When KF in Fm-3m is calculated with r2SCAN0, the computed smallest direct band-gap energy Eg,dir is 9.49 eV, the calculated density is 2.60 g/cc and the decomposition energy (negative if stable) is -636 meV/atom. Experiment gives KF (Fm-3m) a band gap of 10.9 eV (rocksalt, 80 K, direct, Γ15(3/2)-Γ1 interband threshold, optical absorption) and a density of 2.5257 g/cm³ (cubic, single crystal, 298 K).